According to HSE, Bi(Ge)–v(Ge) in germanium (at the measured lattice, charge -2, spin 1/2, about Cs symmetry, nucleus: Ge with 3 Ge at 2.47 to 2.52 Å, with the most spin, mean of 2 alike) (remark: probably depends on the cell's size; sensitive to the k-mesh) has an integrated spin magnetization in the atom's Voronoi volume of 0.163 electrons, a s-orbital spin population in the atom's PAW sphere of 0.037 electrons and an atomic p spin population ρ_p (PAW sphere) of 0.068 electrons. According to DD-PBE0 on r2SCAN geometries, an extra Mo atom in amorphous Ta3N5 (charge +6, Fermi level at mid-gap, mean over cells' lowest sites) (remark: not checked against measurements; a learned potential made the glass) has a solution energy with a gas-phase Mo atom as reference of -8.69 eV. According to HSE, Au(C) in diamond (carbon) (charge +2, spin 1/2, about C3v symmetry, nucleus: C with 4 C at 1.52 to 1.54 Å, 3.64 Å from the atom with the most spin, mean of 3 alike) has a smallest-magnitude principal component of the carbon-13 HFC tensor of 5.98 MHz, a middle principal component of the carbon-13 HFC tensor (ordered by magnitude) of 6.08 MHz, a largest-magnitude principal component of the carbon-13 HFC tensor of 10.7 MHz and a core spin-polarisation contribution to the ¹³C Fermi contact term of -1.26 MHz. According to r2SCAN with semicore states, a Zn atom (bonded to 4 O at 1.94 to 2.04 Å) in a-Ga-Zn-O (cation ratio Ga:Zn = 2:1) (defect-free, quenched sample 4) (remark: such values missed their lab check; a learned potential made the glass) has a nuclear quadrupole coupling constant C_Q of ⁶⁷Zn of -17.8 MHz. According to HSE, Cu(Ga)–Si(Ga) in gallium arsenide (in its lowest form at each charge) has a formation energy relative to the unstrained crystal at -1.5% hydrostatic volume strain, defect charge 0 of -60 meV, a formation energy relative to the unstrained crystal at +1.5% hydrostatic volume strain, defect charge 0 of 56 meV, a strain-induced change in formation energy of the defect in charge state 0, most favourable orientation, (001) biaxial strain of -2% of -164 meV, a strain-induced change in formation energy of the defect in charge state 0, most favourable orientation, (001) biaxial strain of +2% of 15 meV, a formation energy at -1% strain under [110] uniaxial stress relative to the unstrained crystal, charge state 0, energetically most favourable orientation of -73 meV and a formation energy at +1% strain under [110] uniaxial stress relative to the unstrained crystal, charge state 0, energetically most favourable orientation of 1 meV. At the r²SCAN level, a Zn atom (bonded to 4 O; 2.44 Å from the defect) at interstitial H (charge +1; as a hydroxyl; nearest metals Ga at 2.4 Å, Ga at 2.4 Å, Zn at 2.4 Å, Ga at 2.8 Å and Zn at 3.1 Å) in a-In–Ga–Zn–O with cation ratio In:Ga:Zn = 1:4:1 (remark: such values missed their lab check; a learned potential made the glass) shows a nuclear quadrupole coupling constant C_Q of ⁶⁷Zn of -34.6 MHz and an EFG asymmetry parameter η of 0.66. At the HSE06 at r2SCAN's lattice level, Sc(Ga)–N(i) in gallium nitride (charge 0, C1 but nearly Cs symmetry, local vibrational mode: the highest of 3, mainly a stretch of N-N) shows a harm. freq. of 1345 cm^-1. According to ωB97M-V/SMD//B3LYP-D4, the aqueous cleavage of the Si-H bond of SiH2(SiH3)-H (a cluster model of silicon) by acid hydrolysis with H3O⁺ (3 further explicit waters, etchant at 1 mol/L, direct path with no adduct) (remark: this method missed its lab check; probably too high, as the hydronium must stay beside the bond) has a Gibbs free energy of association of the separated reactants into the reactant complex at 25 °C of 33.0 kJ mol⁻¹ and a Gibbs free energy of activation for Si–O bond formation, Si–H bond cleavage and 2 H transfers at 25 °C relative to the separated reactants of 134.0 kJ mol⁻¹. According to r²SCAN, Cl on Se's site next to interstitial H in 2H-WSe2 (P63/mmc) (2H polytype, at the measured lattice, charge -1, Cs symmetry, local vibrational mode: the 2nd highest of 3) has a mode kinetic energy fraction on the defect H of 0.99 and an angle of the mode eigenvector to the crystallographic c axis at the defect's hydrogen atom of 10 °. At the ωB97M-V//ωB97X-D3(BJ) level, the gas-phase ion-pair formation e⁻ + Ni(allyl)(hfac) → Ni(hfac)⁻ + allyl⁺ + e⁻ (hfac: hexafluoroacetylacetonato) (remark: not checked against measurements; a ground state's spin is unsure) shows a 0 K thermochemical limit for the reaction of 9.00 eV. According to r²SCAN, an interfacial Si vacancy (V_Si) at SiO2/Si(001), model 3 (2.1 Å into the Si from interface 1, at a site bonded to 4 Si) (remark: one site in one model; one charge is only metastable; the defect moves or rebonds away from this site; includes a wider rearrangement of the stack; its rebonding leaves an atom further out short of a bond; the same calculation in HSE06 missed its lab check) has a +2/+1 trap level above the silicon valence band edge of -0.21 eV and a -1/-2 trap level above the silicon valence band edge of 1.18 eV. According to G₀W₀@r2SCAN + r2SCAN+rVV10 relaxation energies, Pt(Cd) in ordered Mg0.75Cd0.25Te (P-43m, cubic) (an ordered alloy) (remark: spin-orbit coupling matters here, and is left out; less sure for a partly filled d or f shell; the host's gap may be too narrow; not converged with the cell's size; not checked against measurements) has a (-1/-2) double acceptor level above the valence band of 2.69 eV. At the HISS level, a threefold-coordinated Si atom with one dangling bond and three N neighbours, near the interface between Si3N4 and the polar faces of Al0.25Ga0.75N (5.1 Å into the amorphous Si3N4 from interface 2, the N face, (000-1), of Al0.25Ga0.75N against Si3N4, total charge 0, reaction: among the atoms of Si-H + NH3, a step that breaks Si-H, Si-H and N-H and forms Si-H, Si-H and H-N) (remark: one path at one site in one model; not checked against measurements) shows a reactant-state energy measured from the neutral passivated site and a gas-phase NH3 molecule at infinite separation of 0.70 eV and an E_FS relative to isolated neutral passivated site + NH3(g) of 0.71 eV. According to r2SCAN+rVV10, the reaction NH3(g) + C2H5* → NH2* + C2H6(g) (exchange with a surface group; the molecule's H atom bonds to the surface group's C atom, and the rest of the molecule stays on the surface) at a surface Al atom on otherwise hydrogen-covered AlN(0001) surface (H on three top atoms in four, a neighbouring Al bears H, 1.00 nm² cell) (remark: not checked against measurements; a higher saddle may lie on the way; the barrier may be largely the molecule's release from another site) has a forward reaction barrier from the adsorbed state of 1.42 eV, a TS energy vs. separated reactants of -1.13 eV and a reverse reaction barrier relative to the adsorbed product state of 0.94 eV. According to r2SCAN+rVV10, the reaction InCl3(g) → InCl2* + Cl* (dissociative adsorption; the two halves go to neighbouring atoms of two dimers in one row) at whichever two nearby dimer atoms give the lowest path (bare Si and bare Si) on clean Si(001)-2×1 (2.36 nm² cell) (remark: this method missed its lab check on barriers; a barrierless path may exist; a higher saddle may lie on the way; a lower path may exist; a state with two lone dangling bonds may have a lower, spin-polarized form; its electronic state is in doubt; other bonds change too; the saddle covers only a later part of the step; the saddle covers only part of the step; the saddle may be that of another motion) has a reverse barrier of 0.47 eV. According to HSE06 on r2SCAN+rVV10 geometries, a bilayer of WSSe (Se-W-S from the bottom) on WSSe (S-W-Se from the bottom) in AbA BcB stacking (at -2% biaxial strain, sites lettered from the bottom, anions in capitals) (remark: not checked against measurements) has an E_VBM(K) − E_vac (top side) of -6.129 eV, a contribution of layer 1 from the bottom to the valence band maximum of 1 %, a contribution of layer 2 from the bottom to the valence band maximum of 99 %, an E_CBM(0.53 Γ→K) − E_vac (top side) of -4.078 eV, a projected weight of the lowest-energy conduction band state on layer 1 from the bottom of 55 % and a projected weight of the lowest-energy conduction band state on layer 2 from the bottom of 45 %.